crystal & case & functional & largest displacement in the slab (as the SiBr comes clear) [Å] \\
\hline
(100) face of silicon, 2×1 reconstructed and covered with one hydrogen per dimer atom, after 6.8 hydrogen atoms per square nanometer are swapped for bromine & recoil ejection of SiBr from the surface, individual trajectory after a 16.44 eV surface-normal kick toward the vacuum on SiBr as a whole, linked to the slab by 3 Si–Si bonds, its Si located 2.10 Å below the uppermost atom, 1.18 nm² cell at 0 K & r²SCAN molecular dynamics & 0.48 \\